Simulation summary

The initial uptake of tetrakis(dimethylamido)hafnium after the inhibitor acetylacetone (enol) (100 Pa; a layer with a one-molecule gap in each cell wherever it stays) on bare Pt(111) versus amorphous HfO2 with 6.7 OH per nm² (precursor at 10 Pa) was studied in transition-state theory on optB88-vdW//r2SCAN+rVV10 (no better than guessing on published processes) (remark: r2SCAN+rVV10 missed its lab check on sticking probabilities; first steps on ideal surfaces, not a film's selectivity; one patch of a glass that a learned potential made; the limits are for a further step that takes 1 s or no time; this approach missed its lab check on selectivity; uptake on HfO2 is rough; uptake on Pt(111) may be too high), where its lower bound on log10(r_uptake on Pt(111) / r_uptake on HfO2) at 150 °C equals 4.8, its lower bound on log10(r_uptake on Pt(111) / r_uptake on HfO2) at 250 °C equals 5.0, its lower bound on log10(r_uptake on Pt(111) / r_uptake on HfO2) at 350 °C equals 4.3, its upper end of the range of log10(rate on Pt(111) / rate on HfO2) for uptake at 150 °C equals 15.4, its upper end of the range of log10(rate on Pt(111) / rate on HfO2) for uptake at 250 °C equals 13.7 and its upper end of the range of log10(rate on Pt(111) / rate on HfO2) for uptake at 350 °C equals 11.6.